Simulation summary

Ba2AuN (R-3m), (11-20) surface, 18.0 Å film by PBEsol → conduction band minimum below the vacuum level 2.1 eV